Ge₈SSe₇ in Pm, No. 6, (001) biaxial strain, ε = +1.5% / GGA-PBE / harmonic mean of the directional hole effective masses 0.434 mₑ
MgCd2STe2 in Imm2 / PET-OMat-S (machine-learned potential) (remark: without LO-TO splitting) / top zone-centre optical mode 285 cm^-1
In₂SiGeO₇ in Cm, No. 8 / r²SCAN (remark: doubtful) / harmonic mean of the directional hole effective masses 2.478 mₑ
SrAl₂HfO₆ in I4̄2m, No. 121 / AM05 / harmonic mean of the directional hole effective masses 0.983 mₑ
V2SSeTe2 in Cm / rVV10 / volume per atom 22.8 Å^3/atom
Ba₂PbTi₃O₉ in P4/mmm, No. 123 / SevenNet-0 (machine-learned potential) / volume per atom 12.9 Å^3/atom
WMoSi₄ in P2, No. 3, [100] axis strained uniaxially by +1.5% / WC / computed bandgap energy 0.00 eV
Mn₂Pd₃Ni₃ in P4̄m2, No. 115 / GGA-PBE / computed bandgap energy 0.00 eV